[Boltzmann transport with scattering in proportion to the density of states (r2SCAN's bands fitted to HSE06's, with spin-orbit coupling)] RbInSn3Ge2 (Cmc21), temperature: 300, bands: hse06, doping: 19: Seebeck coefficient with 10¹⁹ electrons per cm³ at 300 K, with scattering in proportion to the density of states = -80 μV/K, Seebeck coefficient with 10¹⁹ holes per cm³ at 300 K, with scattering in proportion to the density of states = 154 μV/K
[Boltzmann transport with scattering in proportion to the density of states (r2SCAN's bands fitted to HSE06's, with spin-orbit coupling)] KTl3Cu4O4 (#8), temperature: 300, bands: hse06, doping: 19: Seebeck coefficient with 10¹⁹ electrons per cm³ at 300 K, with scattering in proportion to the density of states = -175 μV/K, Seebeck coefficient with 10¹⁹ holes per cm³ at 300 K, with scattering in proportion to the density of states = 316 μV/K